Computed values

Within transition-state theory on HSE06-D3(BJ)//r2SCAN+rVV10 with a ωB97M-V cluster correction, the etch step (*N)SiF3 + HF(g) + NH3(g) → *NH + NH3(g) + SiF4(g) (HF breaking the last Si-N back bond, with NH3 as the proton's relay; once the site has reacted with 2 HF; the site also has a dative bond to *NH2) on β-Si3N4(10-10) with NH2 and NH coverages of 4.5 and 4.5 nm⁻² (1.32 nm² surface cell) (remark: r2SCAN+rVV10 missed its lab check on barriers; the products lie above the transition state; this method's largest rise lies between other states) is found to have a log₁₀ of the surface reaction rate constant k (s⁻¹) from the adsorbed state at 25 °C of -5.2, a log₁₀ of the surface reaction rate constant k (s⁻¹) from the adsorbed state at 250 °C of 2.1 and a log₁₀ of the surface reaction rate constant k (s⁻¹) from the adsorbed state at 600 °C of 6.0. The reaction O-GaEt2* + N2O → O-GaEt(OEt)* + N2 (oxidant's insertion; following O-H* + GaEt3 → O-GaEt2* + C2H6; the grafted Ga is bonded to one O and one OH of the surface) on α-cristobalite SiO2(101) with 4.9 single silanols per nm² (1.63 nm² cell) was studied in transition-state theory on HSE06-D3(BJ)//r2SCAN+rVV10 with a ωB97M-V cluster correction (remark: not checked against measurements), where its log10 k for the surface reaction of the adsorbed reactant (k in s⁻¹, 300 °C) equals -5.8 and its log10 k for the surface reaction of the adsorbed reactant (k in s⁻¹, 400 °C) equals -3.1. Within transition-state theory on HSE06-D3(BJ)//r2SCAN+rVV10 with a ωB97M-V cluster correction, the reaction N-H* + ZrCp(NMe2)3 → N-Zr(C5H5)(NMe2)2* + HNMe2 (first ligand exchange) on 2×1-reconstructed silicon (100) surface with each dimer capped by one NH2 and one H, every NH2 at the same end along the row (1.18 nm² supercell) (remark: r2SCAN+rVV10 missed its lab check on barriers) is found to have a log10 k for the surface reaction of the adsorbed reactant (k in s⁻¹, 100 °C) of 6.0, a log10 k for the surface reaction of the adsorbed reactant (k in s⁻¹, 200 °C) of 7.2, a log10 k for the surface reaction of the adsorbed reactant (k in s⁻¹, 300 °C) of 7.9 and a log10 k for the surface reaction of the adsorbed reactant (k in s⁻¹, 400 °C) of 8.4.